## La on Hf's site in a stack of monoclinic HfO2(010) between TiN(001) electrodes with 3.7 more O per nm², in monoclinic HfO2, 5.9 Å from the outermost electrode layer at interface 1, site with 7 O nearest neighbours, areal density 9.4×10¹³ cm⁻²
LAK results
remark: one site in one model
defect charge q for the Fermi level at that of the electrode: -1 e
number of electrons transferred from the defect to the electrode (Bader): -0.43
atoms-in-molecules (AIM) net charge on the lanthanum atom: 2.15 e